Within revPBE0, 15R-SiC (R3m) (+1.6% uniaxial strain along [11-20]) (remark: without LO-TO splitting) is found to have a maximum zone-center phonon frequency (no LO-TO splitting) of 950 cm^-1. Measurements on unstrained SiC (15R, R3m) find a highest zone-centre phonon of 965 cm⁻¹ (Raman).
Rh1 Ru1 Si2 Sr2 (No. 115) was studied in hybrid DFT (HSE06), where its density of states within about 0.2 eV of the Fermi energy equals 0.482 states/eV per atom.
ordered Ge0.7Si0.3 (No. 44) was studied in hybrid DFT (HSE06), where its computed smallest valence-to-conduction band gap at the same k-point equals 0.922 eV and its harmonic average of the effective mass of holes over crystal directions equals 0.132 m0.
Cu2 In1 Sn4 (No. 166) (+2% (11-20) biaxial strain) was studied in HSE12, where its density of states within about 0.2 eV of the Fermi energy equals 0.319 states/eV per atom, its E_strained − E_unstrained equals 2.914 meV per atom and its mean in-plane normal stress in the tension-positive convention equals 0.955 GPa.
Ga1 Lu2 (No. 139) was studied in hybrid DFT (HSE06), where its volume equals 24.6 Å3/atom.
As1 Ca2 N1 Sr1 (No. 123) (in the SrCa2NSb lattice) was studied in PET-OMAD-S+D3(BJ) (machine-learned potential) (remark: without LO-TO splitting), where its maximum zone-center phonon frequency (no LO-TO splitting) equals 343 cm^-1.
Within mBEEF, As2 B2 In2 P1 Sb1 (No. 6) is found to have a formation energy of 0.19 eV/atom.
K1 Rb1 Sn1 Zn1 (No. 11) (+1.2% (001) biaxial strain) was studied in CHGNet 0.3.0+D3(BJ) (machine-learned potential) (remark: doubtful: it relaxed to a cell whose proportions differ from the given one's by over 8%), where its E_strained − E_unstrained equals 0.224 meV per atom and its mean in-plane normal stress in the tension-positive convention equals 0.065 GPa.